Calculated properties

According to MACE-MPA-0 (machine-learned potential), TaTiN2 (Imm2) has a cell volume per atom of 10.3 Å^3/atom.